CoNb₂Ru₅Ta₂ (Cm) was studied in DFT-HSE06, where its average DOS within approximately ±0.4 eV of the Fermi level equals 0.304 states/eV per atom. Within DFT-r2SCAN, ordered SnMoS₃.₅Te₀.₅ (Cm) is found to have a unit-cell parameter a of 12.88 angstrom, a cell parameter along the b axis of 6.991 angstrom and a lattice constant c of 7.527 angstrom. Within r²SCAN+D3(BJ)-ATM, CaCu3Sn4O12 (Im-3) is found to have a largest atomic spin magnetic moment of 0.675 μ_B. Within DFT-PBEsol, a neutral scandium vacancy (site 2 of 2) in C₂Sc₄SeSn (P-6m2) (32-atom simulation cell) is found to have an average DOS within approximately ±0.4 eV of the Fermi level of 0.320 states/eV per atom. Within r²SCAN+SOC, Mo₈W (I4/mmm) is found to have a calculated bandgap of 0.00 eV. A neutral native aluminum interstitial in Al₂C₄Mo₃Nb₃ (P3m1) (48-atom simulation cell, with respect to the elemental phases) was studied in optB88-vdW (remark: doubtful: it includes the strain energy of another functional's geometry), where its ΔE_f equals 2.36 eV. The (100) surface of RuNiCuAl2 (I4mm) (8.9 Å film) was studied in DFT (LDA), where its average DOS within approximately ±0.2 eV of the Fermi level equals 0.535 states/eV per atom. A neutral O vacancy in SrRuO3 (R-3c) (30-atom cell) was studied in DFT-PBEsol (remark: doubtful), where its average DOS within approximately ±0.4 eV of the Fermi level equals 0.652 states/eV per atom, its spin polarization near the Fermi level equals -1.84 %, its total spin moment m_s of the cell equals 2.843 μ_B and its largest atomic spin magnetic moment equals 0.755 μ_B.